Computed values

Compound; Case; Method; Remark; Core-level I 3d5/2 binding energy (from the Fermi level, calibrated to one measured line) [eV]
pristine NiAl (110) facet; "I atom (in I3Ti; bonded to Ti, and to Ni of the surface) of reacted TiI4 (split into I3Ti (on Ni) and I (on Al and Ni)), at a coverage of 1.08/nm²"; r²SCAN ΔSCF on r²SCAN+rVV10 geometries; "its lab check passed, but had no case like this; other products may be lower"; 619.76
pristine Cu(111); I atom (bonded to 3 Cu of the surface) of adsorbed atomic I, at a coverage of 1.14/nm²; r²SCAN ΔSCF on r²SCAN+rVV10 geometries; its lab check passed, but had no case like this; 619.40